DFT results

Crystal & Space group & System & Method & Remark & Result \\
\hline
LuInSe2 (lutetium indium selenide) & No. 160 & (0001) plane strained biaxially by -0.5% & PET-MAD-S 1.6 (machine-learned potential) & - & minimum optical phonon frequency ω_min at the Γ point (imaginary modes negative) 42.07 1/cm \\
CaHfN2 (calcium hafnium nitride) & No. 129 & - & optB88-vdW & - & minimum optical phonon frequency ω_min at the Γ point (imaginary modes negative) 44.48 1/cm \\
AgSScSe & No. 8 & (010) plane strained biaxially by -2% & PBEsol & - & minimum optical phonon frequency ω_min at the Γ point (imaginary modes negative) 61.23 1/cm \\
Cd2GaBiO6 & R3 & on the lattice of Cd2AlBiO6 & PBE0+SOC & - & minimum optical phonon frequency ω_min at the Γ point (imaginary modes negative) 95.18 1/cm \\
Ga3InS2Te2 & No. 156 & - & optPBE-vdW & - & minimum optical phonon frequency ω_min at the Γ point (imaginary modes negative) 18.94 1/cm \\
B7N5P2 & I-4m2 & - & PBEsol & - & minimum optical phonon frequency ω_min at the Γ point (imaginary modes negative) 210.7 1/cm \\
LiRhF4 & Cmmm & +2.4% uniaxial strain along [010] & PBEsol & - & minimum optical phonon frequency ω_min at the Γ point (imaginary modes negative) 61.02 1/cm \\
InGa6As7 (indium gallium arsenide) & No. 160 & - & r2SCAN & - & minimum optical phonon frequency ω_min at the Γ point (imaginary modes negative) 33.06 1/cm; direction-averaged lattice contribution to the thermal conductivity at 300 K 22.03 W/mK; 300 K lattice thermal conductivity (LTC) transverse to the c axis 25.12 W/mK; κL,c(300 K) 15.85 W/mK; directionally averaged lattice thermal conductivity at 300 K without isotope scattering 22.38 W/mK \\
Mg3GaN (magnesium gallium nitride) & No. 221 & - & SevenNet-l3i5 (machine-learned potential) & - & minimum optical phonon frequency ω_min at the Γ point (imaginary modes negative) 160.8 1/cm \\
TaCr2N (tantalum chromium nitride) & No. 65 & - & HSE06 & - & minimum optical phonon frequency ω_min at the Γ point (imaginary modes negative) 130.6 1/cm \\
Al3AsInP2Sb & No. 38 & at a pressure of 3 GPa & r2SCAN & - & minimum optical phonon frequency ω_min at the Γ point (imaginary modes negative) 29.06 1/cm \\
1T-Te2Zr & - & +2% uniaxial strain parallel to [11-20] & LDA & - & minimum optical phonon frequency ω_min at the Γ point (imaginary modes negative) 103.7 1/cm \\
Br3ClF4Rb2Sc2 & No. 107 & (001) plane strained biaxially by -1.5% & PBEsol & - & minimum optical phonon frequency ω_min at the Γ point (imaginary modes negative) -41.52 1/cm; mean clamped-ion dielectric constant 3.015; long-wavelength index of refraction (isotropic average) 1.736; Δn (ne − no) 0.191 \\
LaPt2Al2 intermetallic & No. 123 & - & HSE06 & - & minimum optical phonon frequency ω_min at the Γ point (imaginary modes negative) 93.34 1/cm \\
Cd5S4Se & No. 8 & - & r2SCAN & - & minimum optical phonon frequency ω_min at the Γ point (imaginary modes negative) 40.74 1/cm \\
Br5ClCs2V2 & No. 38 & - & PET-OMat-S (machine-learned potential) & not the ground state & minimum optical phonon frequency ω_min at the Γ point (imaginary modes negative) 22.00 1/cm \\
Hf2NiGa3 & R-3m & - & PBEsol & - & minimum optical phonon frequency ω_min at the Γ point (imaginary modes negative) 88.41 1/cm \\
BaZn2Pb3S6 & C2/m & - & PBEsol & - & minimum optical phonon frequency ω_min at the Γ point (imaginary modes negative) -117.5 1/cm \\
Cl3FRb2V & No. 71 & +0.8% uniaxial strain parallel to [001] & r2SCAN & not the ground state & minimum optical phonon frequency ω_min at the Γ point (imaginary modes negative) 47.70 1/cm \\
Zr2Al intermetallic & No. 189 & - & PET-MAD-S 1.6 (machine-learned potential) & - & minimum optical phonon frequency ω_min at the Γ point (imaginary modes negative) 106.9 1/cm \\
IrRh5Ni3 intermetallic & No. 157 & lattice fixed to that of Co5IrNi3 & r2SCAN & - & minimum optical phonon frequency ω_min at the Γ point (imaginary modes negative) 127.8 1/cm \\
Al5AsN2P2 & No. 44 & - & MACE-MPA-0 (machine-learned potential) & doubtful: it relaxed to a cell whose proportions differ from the given one's by over 8% & minimum optical phonon frequency ω_min at the Γ point (imaginary modes negative) 83.75 1/cm \\
Ag2PbSiTe4 & No. 121 & - & MACE-MPA-0 (machine-learned potential) & - & minimum optical phonon frequency ω_min at the Γ point (imaginary modes negative) 17.98 1/cm \\
Ag2S3 (silver sulfide) & No. 43 & - & r2SCAN & - & minimum optical phonon frequency ω_min at the Γ point (imaginary modes negative) 10.13 1/cm; direction-averaged lattice contribution to the thermal conductivity at 300 K 0.430 W/mK; directionally averaged lattice thermal conductivity at 300 K without isotope scattering 0.429 W/mK \\
SrZnO2 & R-3m & - & PBEsol & - & minimum optical phonon frequency ω_min at the Γ point (imaginary modes negative) 117.5 1/cm; mean clamped-ion dielectric constant 3.451; long-wavelength index of refraction (isotropic average) 1.858; Δn (ne − no) 0.158 \\
CsRb2KH4 (cesium rubidium potassium hydride) & No. 123 & (001) biaxial strain, ε∥ = -4.5%, ε⊥ = 0 & PET-OMat-S (machine-learned potential) & - & minimum optical phonon frequency ω_min at the Γ point (imaginary modes negative) 33.61 1/cm \\
Ni3N & P6322 & +2.4% biaxial strain in the (10-10) plane & HSE06 & - & minimum optical phonon frequency ω_min at the Γ point (imaginary modes negative) 131.3 1/cm \\
Cd3S2Se4Zn3 & No. 156 & +0.8% uniaxial strain parallel to [1-100] & HSE06 & - & minimum optical phonon frequency ω_min at the Γ point (imaginary modes negative) 25.94 1/cm \\
Cu2TeBr6 & R-3 & +2.4% uniaxial strain along [1-100] & rVV10 & - & minimum optical phonon frequency ω_min at the Γ point (imaginary modes negative) 41.60 1/cm \\
CaMgGa3 intermetallic & No. 119 & - & PET-MAD-S 1.6 (machine-learned potential) & - & minimum optical phonon frequency ω_min at the Γ point (imaginary modes negative) 81.82 1/cm \\
BaCd2O3 (barium cadmium oxide) & No. 71 & - & PBEsol & - & minimum optical phonon frequency ω_min at the Γ point (imaginary modes negative) -161.7 1/cm \\
LaPdSb (lanthanum palladium antimonide) & No. 216 & - & LDA & - & minimum optical phonon frequency ω_min at the Γ point (imaginary modes negative) 117.3 1/cm \\